DFT results

LaAsO3 (space group R-3m, rhombohedral) was studied in r2SCAN+rVV10, where its electron effective mass equals 0.94 m_e.
HfMn4B2 (hafnium manganese boride) (space group Cmmm, orthorhombic) was studied in r2SCAN, where its ρλ product along the least favorable axis equals 66.9 ×10⁻¹⁶ Ω m².
Sr2VS4 (strontium vanadium sulfide) (space group Pnn2, orthorhombic) was studied in r2SCAN+rVV10, where its mean atomic volume equals 25.4 Å³ per atom.
Within r2SCAN, Fr2OsF6 (space group P-3m1) is found to have a hole effective mass mh* in the (001) plane of 32 m_e.
Rb2AsCl3F2 (space group P-1, triclinic) was studied in r2SCAN+rVV10, where its minimum As–F interatomic distance equals 1.79 Å, its minimum As–Cl interatomic distance equals 2.51 Å and its minimum Rb–F interatomic distance equals 2.99 Å.
Within r2SCAN, intermetallic Ir2CuZn (space group C2/m, monoclinic) is found to have an unscreened Drude ħω_p of 5.48 eV, an unscreened plasma energy (minimum over polarisation directions) of 3.67 eV, a lowest plasmon frequency of 15.97 eV, a −ε1/ε2 at 633 nm of 0.24, a solar absorptance of an opaque sample of 35 % and a T_lum (film thickness 10 nm) of 17 %.
Within r2SCAN, AlTaO4 (aluminum tantalum oxide) (space group P21/c, monoclinic) is found to have a minimum Al–O interatomic distance of 1.89 Å and a minimum Ta–O interatomic distance of 1.96 Å.
Within r2SCAN+rVV10, CaHAt2 (space group P-1, triclinic) is found to have an effective electron mass along a direction 5° from [010] of 0.60 m_e, an electron effective mass at 5° from the a axis of 0.74 m_e and an effective mass of electrons at an angle of 2° to the normal of the ab plane of 8.0 m_e.
Within r2SCAN, intermetallic Cu3Ag (space group C2/m, monoclinic) is found to have a mean atomic volume of 13.0 Å³ per atom.
Within r2SCAN, Ni8Al2Sb (nickel aluminum antimonide) (space group C2/m, monoclinic) is found to have a minimum Ni–Al interatomic distance of 2.41 Å, a NN Ni–Ni separation of 2.41 Å and a minimum Ni–Sb interatomic distance of 2.51 Å.
Within r2SCAN+U, CoPt3O6 (cobalt platinum oxide) (space group Cmmm, orthorhombic) is found to have a pressure coefficient of the band gap dE_g/dP of 11.6 meV/GPa, a computed dE_g/d ln V of -2.56 eV, a computed volume deformation potential of the minimum direct band gap of -2.58 eV, a logarithmic derivative of the magnetic moment with respect to volume of 0.01 and a bulk modulus −V(∂P/∂V) of 221 GPa.
The 121Sb nuclear gamma resonance (NGR) spectrum of YNbCo2Sb2 (yttrium niobium cobalt antimonide) (space group Pmn21, orthorhombic) was studied in r2SCAN, where its average Mössbauer isomer shift (IS) referenced to InSb equals 2.60 mm/s.
InRuSbO6 (space group P42nm, tetragonal) was studied in r2SCAN, where its modulus of rigidity equals 97.7 GPa, its Young's modulus (Y) equals 255 GPa, its ν equals 0.30, its crystallographic density Dx equals 6.84 g/cm^3, its bulk modulus −V(∂P/∂V) equals 212 GPa and its Ranganathan–Ostoja-Starzewski anisotropy index equals 1.7.
Within r2SCAN, intermetallic V2CrGa (space group P4/mmm, tetragonal) is found to have a mean atomic volume of 13.6 Å³ per atom.
SrMoON2 (space group Pmc21, orthorhombic) was studied in r2SCAN, where its electron DOS effective mass equals 1.3 m_e, its effective density of states in the conduction band at room temperature equals 3.5e+19 cm^-3, its energy separation to the next conduction band equals 0.74 eV, its valence-band hole effective mass equals 1.3 m_e, its density of states effective mass of holes equals 3.4 m_e and its effective density of states in the valence band at room temperature equals 1.6e+20 cm^-3.
Ba2Bi2O2Te3 (space group C2/m) was studied in r2SCAN+rVV10, where its computed volume deformation potential of the minimum direct band gap equals 0.39 eV and its bulk modulus −V(∂P/∂V) equals 35.7 GPa.
Within r2SCAN+U+rVV10, RbCdCrBr6 (rubidium cadmium chromium bromide) (space group P312, trigonal) is found to have a computed electronic band gap of 2.31 eV.
MgZn2-type CsNa2 was studied in r2SCAN, where its interband ε2 at 0.5 eV equals 37, its interband ε2 at 0.75 eV equals 25, its interband ε2 at 1 eV equals 13, its interband ε2 at 1.25 eV equals 6.3, its interband ε2 at 1.5 eV equals 3.5 and its interband ε2 at 2 eV equals 1.8.
intermetallic Ti4Ru5Ga (space group P4/mmm, tetragonal) was studied in r2SCAN, where its 4p orbital population per Ga atom (occupied states) equals 2.2 and its band center ε_4p − EF of occupied Ga states equals -3.75 eV.
TiCuGe (titanium copper germanide) (space group P-62m, hexagonal) was studied in r2SCAN, where its minimum Cu–Ge interatomic distance equals 2.42 Å and its minimum Ti–Ge interatomic distance equals 2.66 Å.
Within r2SCAN, TlVPS5 (space group C2/m, monoclinic) is found to have a 6s orbital population per Tl atom (occupied states) of 1.9, a Tl 6s-band center vs. VBM (occupied states) of -4.44 eV, a 6p orbital population per Tl atom (occupied states) of 0.8, a 3d orbital population per V atom (occupied states) of 3.7, a V 3d-band center vs. VBM (occupied states) of -2.65 eV and a 3p orbital population per P atom (occupied states) of 2.8.
CaPuN2 (calcium plutonium nitride) (space group R-3m, rhombohedral) was studied in r2SCAN, where its mean Ca Bader volume equals 12.4 Å^3, its mean Pu Bader volume equals 16.8 Å^3 and its mean N Bader volume equals 15.6 Å^3.
intermetallic La2ScRh4Ga3 (space group P-4m2, tetragonal) was studied in r2SCAN, where its ρλ product along the least favorable axis equals 19.5 ×10⁻¹⁶ Ω m².
intermetallic Hf2Co3Ga (space group P63/mmc, hexagonal) was studied in r2SCAN, where its 5d orbital population per Hf atom (occupied states) equals 3.1, its band center ε_5d − EF of occupied Hf states equals -2.59 eV, its 3d orbital population per Co atom (occupied states) equals 7.7, its band center ε_3d − EF of occupied Co states equals -2.60 eV, its 4s orbital population per Ga atom (occupied states) equals 1.1 and its band center ε_4s − EF of occupied Ga states equals -7.60 eV.